DFT results

Calculations on an O atom (bonded to 1 In, 1 Ga and 1 Zn; 2.72 Å from the defect) at an O vacancy holding one H (charge +1; as H on metal; the missing O was bonded to 2 In and 1 Ga; nearest metals Ga at 1.8 Å, In at 2.3 Å, In at 2.4 Å, Ga at 3.3 Å and Zn at 3.4 Å) in reduced-density amorphous InGaZnO4 (ρ = 4.75 g cm⁻³) with LAK on r2SCAN geometries (remark: such values missed their lab check; a learned potential made the glass) yield a quadrupole coupling C_Q of ¹⁷O of 4.62 MHz.